DFT results

PBEsol on rescaled r²SCAN geometries predicts that a freestanding 0.62-nm-thick (001)-oriented thin film of Ru2Si (Pnma, #62) (10-atomic-layer slab, Si-terminated on both sides, unrelaxed spacing of 0.24 Å to the subsurface Ru layer) (remark: not checked against measurements) has an energy ΔE above the bulk crystal at T = 0 K with diamond-phase Si as the reservoir for atoms in excess of stoichiometry of 0.546 eV atom⁻¹ and a nominal-area surface energy γ (0 K, excess atoms at the chemical potential of bulk Si in the diamond structure) of 2.09 J/m2.
r²SCAN gives a free-standing 3.01 nm thick (111) film of RuAl (Pm-3m) (35 atomic layers, both faces Al-terminated) (remark: not checked against measurements) a per-atom excess energy E_exc vs. bulk (0 K, extra atoms vs. Al metal) of 0.110 eV atom⁻¹ and a nominal-area surface energy γ (0 K, excess atoms at the chemical potential of bulk Al metal) of 2.00 J/m2.
RPBE on rescaled r²SCAN geometries predicts that a freestanding [111]-oriented nanowire, 0.45 nm in diameter, of RhSi (P213, #198) (10 atoms per unit cell, composition Rh5Si5) (remark: not checked against measurements; partly reconstructed from the ideal cut) has an excess energy with respect to bulk at 0 K of 1.145 eV atom⁻¹ and an excess energy per unit nominal surface area at 0 K of 1.57 J/m2.
r²SCAN gives a freestanding 0.73-nm-thick (010)-oriented thin film of TiSi (Pnma, #62) (4 monolayers) (remark: not checked against measurements) an excess energy with respect to bulk at 0 K of 0.508 eV atom⁻¹ and an excess energy per unit nominal surface area at 0 K of 2.01 J/m2.
r²SCAN gives a freestanding [10-10]-oriented nanowire, 0.83 nm in diameter, of WC (P-6m2, #187) (26 atoms per unit cell, composition W13C13) (remark: not checked against measurements; magnetic here, unlike the bulk, perhaps spuriously) an excess energy with respect to bulk at 0 K of 1.398 eV atom⁻¹ and an excess energy per unit nominal surface area at 0 K of 4.43 J/m2.
r²SCAN gives a freestanding [100]-oriented nanowire, 0.43 nm in diameter, of CuAl2 (I4/mcm, #140) (6 atoms per unit cell, composition Al4Cu2) (remark: not checked against measurements; partly reconstructed from the ideal cut) an excess energy with respect to bulk at 0 K of 1.334 eV atom⁻¹ and an excess energy per unit nominal surface area at 0 K of 1.59 J/m2.
RPBE on rescaled r²SCAN geometries gives a freestanding 0.48-nm-thick (111)-oriented thin film of Nb (Im-3m, #229) (5 monolayers) (remark: not checked against measurements) an excess energy with respect to bulk at 0 K of 1.052 eV atom⁻¹ and an excess energy per unit nominal surface area at 0 K of 2.18 J/m2.
RPBE on rescaled r²SCAN geometries gives a freestanding [110]-oriented nanowire, 1.04 nm in diameter, of Mo (Im-3m, #229) (24 atoms in one repeat length) (remark: not checked against measurements) an excess energy with respect to bulk at 0 K of 1.093 eV atom⁻¹ and an excess energy per unit nominal surface area at 0 K of 2.86 J/m2.
r²SCAN gives a freestanding 0.43-nm-thick (0001)-oriented thin film of TaN (P-6m2, #187) (3-layer slab, Ta-terminated on both sides) (remark: not checked against measurements; magnetic here, unlike the bulk, perhaps spuriously) a per-atom excess energy E_exc vs. bulk (0 K, extra atoms vs. Ta metal) of 1.022 eV atom⁻¹ and a nominal-area surface energy γ (0 K, excess atoms at the chemical potential of bulk Ta metal) of 3.29 J/m2.
r²SCAN predicts that a free-standing 0.45 nm thick (110) film of MoSi2 (I4/mmm) (2 atomic layers) (remark: not checked against measurements) has an excess energy with respect to bulk at 0 K of 0.824 eV atom⁻¹ and an excess energy per unit nominal surface area at 0 K of 2.24 J/m2.
RPBE on rescaled r²SCAN geometries predicts that a freestanding 0.64-nm-thick (100)-oriented thin film of TiN (Fm-3m, #225) (3 monolayers) (remark: not checked against measurements) has an excess energy with respect to bulk at 0 K of 0.191 eV atom⁻¹ and an excess energy per unit nominal surface area at 0 K of 1.00 J/m2.
GGA-PBEsol predicts that a freestanding [10-10]-oriented nanowire, 0.86 nm in diameter, of Co (P63/mmc, #194) (24 atoms in one repeat length) (remark: not checked against measurements) has an excess energy with respect to bulk at 0 K of 0.934 eV atom⁻¹ and an excess energy per unit nominal surface area at 0 K of 3.12 J/m2.